First-principles data

β-carborundum, Cr_Si center, 3C polytype, charge 0, spin 1, about Td symmetry, nucleus: C with 4 Si at 1.89 Å, 3.62 Å from the atom with the most spin, mean of 12 alike | HSE | principal ¹³C hyperfine value (smallest in size) -0.23 MHz | principal ¹³C hyperfine value (middle in size) -0.31 MHz | principal ¹³C hyperfine value (largest in size) 1.18 MHz | core-polarization part of the isotropic ¹³C hyperfine coupling 0.02 MHz
a-HfO2 on monolayer MoS2, O vacancy with added F (charge +1; 1.0 Å into the amorphous HfO2 from the interface; nearest its centre are F at 0.0 Å, Hf at 2.1 Å and Hf at 2.2 Å) in a stack | PBEsol on HSE06+D3(BJ) geometries (remark: atoms' shifts narrowly missed their lab check; one small model of the interface) | initial-state O 1s binding-energy shift caused by the defect (one atom 3.0 Å from the defect's centre) 0.24 eV | initial-state O 1s binding-energy shift caused by the defect (one atom 3.1 Å from the defect's centre) 0.23 eV | initial-state Hf 4f binding-energy shift caused by the defect (one atom 3.2 Å from the defect's centre) 0.18 eV | initial-state S 2p binding-energy shift caused by the defect (mean over 2 atoms 3.3 Å from the defect's centre) 0.11 eV | initial-state O 1s binding-energy shift caused by the defect (mean over 2 atoms 3.4 Å from the defect's centre) 0.21 eV | initial-state O 1s binding-energy shift caused by the defect (one atom 3.8 Å from the defect's centre, the lower in value of 2 sorts there) 0.29 eV
amorphous InZnO_x (In/Zn = 1/1), O atom (bonded to 3 In and 1 Zn; 3.14 Å from the defect) at an O vacancy holding two H (charge +2; as one H on metal and a hydroxyl; the missing O was bonded to 2 In and 2 Zn; nearest metals Zn at 1.9 Å, In at 2.1 Å, Zn at 2.6 Å, In at 3.0 Å and In at 3.6 Å) | r²SCAN (remark: such values missed their lab check; a learned potential made the glass) | quadrupole coupling C_Q of ¹⁷O -1.43 MHz | field-gradient asymmetry η 0.60
initially clean amorphous InGaZnO4 after adsorption of 12.0 HCl/nm², surface unit cell of 1.16 nm² | r²SCAN+rVV10 (remark: a rebuilt layer, which a real surface needn't reach; from a provisional projection; one patch of a glass that a learned potential made) | mean ICOHP of the intact back bonds to O before the modification (surface Ga bonded to 1 Cl of the added atoms) -5.47 eV | mean ICOHP of the intact back bonds to O after the modification (surface Ga bonded to 1 Cl of the added atoms) -5.65 eV
surface reaction MoF6(ads) + Si(ads) → MoF5(ads) + SiF(ads) on Mo(111) | harmonic transition-state theory on r²SCAN+rVV10//rev-vdW-DF2 (remark: the same calculation in rev-vdW-DF2 missed its lab check on barriers; the path may rise further; only an estimate, as no saddle converged) | log10 of the forward rate constant in s⁻¹ (200 °C, per site at unit coverages) 11.7 | log10 of the forward rate constant in s⁻¹ (300 °C, per site at unit coverages) 11.7 | log10 of the forward rate constant in s⁻¹ (400 °C, per site at unit coverages) 11.7 | log10 of the backward rate constant in s⁻¹ (300 °C, per site at unit coverages) -3.1
amorphous HfO2/amorphous InGaZnO4 heterostructure, Zn atom (bonded to 4 O at 1.91 to 2.17 Å; 2.3 Å from the defect's centre; 0.2 Å into the amorphous HfO2 from the interface) at interstitial H (charge +1; 1.0 Å into the amorphous InGaZnO4 from the interface) in a stack | r²SCAN ΔSCF on HSE06 geometries (remark: atoms' shifts narrowly missed their lab check; one small model of the interface) | core-level Zn 2p binding-energy shift (relative to the same atom without the defect) 0.36 eV
amorphous InGaO_x (In/Ga = 2/1), O atom (bonded to 4 In; 3.60 Å from the defect) at an O vacancy (charge +2; the missing O was bonded to 1 In and 2 Ga; nearest metals Ga at 2.1 Å, Ga at 2.2 Å, In at 2.3 Å, Ga at 3.2 Å and In at 3.5 Å) | r²SCAN (remark: such values missed their lab check; a learned potential made the glass) | quadrupole coupling C_Q of ¹⁷O 1.27 MHz | field-gradient asymmetry η 0.85
hydroxylated monoclinic HfO2(-111), with 2.3 terminal OH and 2.3 bridging OH per nm², C atom (in C6H15O3Ti; bonded to H, O and 2 C; one of 2 alike) of the adsorbed product of the step O-Ti(OiPr)3* + H2O → O-Ti(OH)(OiPr)2* + iPrOH (earlier: Ti(OiPr)4 binds at O-H and loses OiPr as iPrOH), coverage 0.76 per nm² | r²SCAN ΔSCF on r²SCAN+rVV10 geometries (remark: not checked against measurements; the product may have lower forms) | core-level C 1s binding-energy shift (relative to C bonded to H, O and 2 C in gaseous Ti(OiPr)4) -0.44 eV | initial-state part of the C 1s shift (relative to C bonded to H, O and 2 C in gaseous Ti(OiPr)4) 0.57 eV | final-state (screening) part of the C 1s shift (relative to C bonded to H, O and 2 C in gaseous Ti(OiPr)4) -1.01 eV
amorphous In-Ga-Zn oxide (In:Ga:Zn = 1:1:2), In atom (bonded to 6 O; 2.34 Å from the defect) at an O vacancy (charge +2; the missing O was bonded to 2 In and 2 Zn; nearest metals Zn at 1.8 Å, In at 2.3 Å, In at 2.3 Å, Zn at 2.8 Å and Ga at 3.3 Å) | r²SCAN (remark: not checked against measurements; a learned potential made the glass; without the cell's charged background, about 0.2 eV higher per unit of positive charge; with the core hole its sign may differ) | initial-state In 1s binding-energy shift (relative to its element's mean in the defect-free film) 0.67 eV | initial-state In 1s binding-energy shift (relative to the same atom without the defect) 0.27 eV
gas-phase dissociative electron attachment e⁻ + Ti(NHMe)(NMe2)3 → Ti(NMe2)3⁻ + NHMe | ωB97M-V//ωB97X-D3(BJ) (remark: not checked against measurements; a ground state's spin is unsure) | thermochemical threshold energy at 0 K 3.42 eV
2D GeS (monolayer, SnS prototype), at +2% strain along the armchair axis with the other axis held, in a form that is relaxed from a start with the two planes slid opposite ways, and the metals close together between the chalcogens, on the polar form's lattice | GGA-PBEsol (remark: not checked against measurements) | energy relative to the polar form 40.22 meV per 4-atom cell
ZrO2(-111) (monoclinic, clean surface), surface Zr atom (bonded to 6 O, and to Cl of the adsorbate; 1.3 Å below the adsorbate-free surface's top heavy atom; one of 3 alike) beside reacted SiMe2Cl2 (split into C2H6ClSi (on O and Zr) and Cl (on Zr)), surface coverage 0.75 nm⁻² | r²SCAN ΔSCF on r²SCAN+rVV10 geometries (remark: its lab check passed, but had no case like this; other products may be lower; less sure for a transition metal in a compound) | core-level Zr 3d5/2 binding-energy shift (relative to the substrate's own line) 0.08 eV | initial-state part of the Zr 3d5/2 shift (relative to the substrate's own line) 0.08 eV | final-state (screening) part of the Zr 3d5/2 shift (relative to the substrate's own line) 0.00 eV
bare AlN(10-10), N atom (bonded to N and O) of intact adsorbed N2O, coverage 1.08 per nm² | r²SCAN ΔSCF on r²SCAN+rVV10 geometries (remark: its lab check passed, but had no case like this; less sure, as electrons probably drifted into a level that the hole pulls down) | core-level N 1s binding energy (from the vacuum level of the adsorbate-free surface, calibrated to one measured line) 405.53 eV | core-level N 1s binding-energy shift (relative to the substrate's own line) 4.42 eV | final-state (screening) part of the N 1s shift (relative to the substrate's own line) 0.73 eV
H3PO4-promoted Si–O hydrolysis in water of Si(CH3)3-OH (a cluster model of low-k organosilicate glass), explicit solvation by 3 further H2O, 1 mol dm⁻³ etchant, by an associative mechanism | PBE0-D3(BJ)/SMD//B3LYP-D4 (remark: this method missed its lab check; in ωB97M-V/SMD it lies below a neighboring minimum, so is no barrier from that side) | Gibbs energy of the second transition state relative to the separated reactants (Si-O breaks and H transfer, 25 °C) 78.2 kJ/mol
an α-In2Se3-type monolayer of Ga2O3, in a form with sixfold metals and the middle anion centred (AbCaB), on the polar form's lattice | r²SCAN (remark: not checked against measurements) | energy relative to the polar form 129.73 meV per 5-atom cell
alpha-aluminium oxide, Y_Al-V_O associate, charge -1, spin 1/2, about C1 symmetry, nucleus: Al with 5 O at 1.82 to 2.05 Å, 2.7 Å from the atom with the most spin | r²SCAN on HSE06 geometries (remark: the isotropic part lacks core polarization) | isotropic ²⁷Al hyperfine coupling a 476 MHz | axial ²⁷Al hyperfine coupling b (A∥ = a + 2b) 23.8 MHz
CH3 adsorbed on Al/Sc-terminated Al3Sc(111) precovered with 3.0 (Cp) per nm², 2.03 nm² cell | r²SCAN+rVV10//rev-vdW-DF2 (remark: the same calculation in rev-vdW-DF2 missed its lab check on clean surfaces; the surface itself rearranges; may include a further rebuilding of the surface) | adsorption energy (negative if bound) -1.89 eV
germanium (Ge) in Fd-3m, cleavage along the (100) plane, fracture between adjacent planes of atoms initially 1.42 Å apart | r²SCAN (remark: on a k-mesh that may miss the band edges) | calculated band gap (at a rigid opening of 1.4 Å) 0.00 eV | calculated band gap (at a rigid opening of 1.9 Å) 0.00 eV | calculated band gap (at a rigid opening of 2.6 Å) 0.00 eV | calculated band gap (at a rigid opening of 3.6 Å) 0.00 eV
cubic dysprosium(III) oxide, Ba_Dy center, Wyckoff 8a site, 6-fold coordinated by O, mean neighbour distance 2.28 Å | HSE (remark: the host's gap may be too narrow; not checked against measurements; 4f levels left out) | transition level above valence band (+1/-1) 0.86 eV | transition level below conduction band (+1/-1) 4.60 eV
amorphous In-Ga oxide (In:Ga = 1:5), 12 O atoms (those within 4 Å of the defect) at interstitial H (charge -1; as H on metal; nearest metals Ga at 1.7 Å, In at 1.8 Å, Ga at 2.3 Å, In at 2.8 Å and Ga at 3.6 Å) | r²SCAN (remark: not checked against measurements; a learned potential made the glass; usually not the lowest form at this charge; without the cell's charged background, about 0.2 eV higher per unit of positive charge) | mean initial-state O 1s binding-energy shift (relative to the same atoms without the defect) -0.08 eV
interstitial Re in amorphous WSi2, initially placed in the largest voids and relaxed, averaged over sites | r²SCAN (remark: not checked against measurements; a learned potential made the glass) | solution energy (against bulk Re) -0.60 eV
antipolar orthorhombic Pbca HfO2 with cation fractions of 9.38% yttrium and 9.38% vanadium, fully relaxed, single Hf26Y3V3O64 SQS | r²SCAN+rVV10 (remark: not checked against measurements) | shortest edge of the pseudocubic cell 4.984 Å | middle edge of the pseudocubic cell 5.050 Å | longest edge of the pseudocubic cell 5.212 Å
adsorbed CH2 on Ir(111) with preadsorbed Cl at 7.8 atoms/nm², 1.03 nm² surface supercell | optB88-vdW//rev-vdW-DF2 (remark: the same calculation in rev-vdW-DF2 missed its lab check on clean surfaces; the layer rearranges into a higher form than its reference, and a lower one may exist; an adsorbed state may be short-lived; the search may have missed a lower arrangement of the layer) | change in adsorption energy from the clean surface (positive if weaker) 0.68 eV
gallium monoarsenide (GaAs) in F-43m, beryllium interstitial at the Ga-core 30-degree Shockley partial, Burgers vector 1/6⟨112⟩, line along ⟨110⟩, glide plane (111), core structure: glide set, with its core atoms paired along the line, one defect per 16.0 Å of line | r²SCAN (remark: this method missed its lab check in Si; the core shifts or is rebuilt, so it depends on the defects' spacing; includes the potential of a charged line, which depends on the cell) | binding energy to the dislocation (positive if they attract, Fermi level 0.18 eV above the valence band) 1.41 eV | binding energy to the dislocation (positive if they attract, Fermi level 0.88 eV above the valence band) 1.34 eV